When Ba2PbZr3O9 (C2) is calculated with r²SCAN+rVV10, the calculated direct gap Eg,dir is 4.126 eV.
We ran HSE06 on monoclinic SrTaH₇ (P2₁/m, no. 11) (pressure: 3 GPa) and found that its calculated energy band gap is 2.37 eV.
When orthorhombic CS₂ (carbon disulphide) (Pbcn, no. 60) (pressure: 0.5 GPa) is calculated with HSE06+D3, the lattice parameter along the a axis is 5.889 Å, the length of lattice vector b is 7.691 Å, the unit cell dimension c is 7.200 Å, the ρ_calc is 1.550 g/cm³, the mean distance to the closest neighbouring atom is 1.541 Å and the minimum first-shell distance around C is 1.541 Å. As measured, CS2 (Cmce) at ambient pressure has a density of 1.554 g/cm³.
We ran PBEsol on tetragonal Al₂GaP₂As (I4mm, no. 107) and found that its calculated energy band gap is 0.00 eV.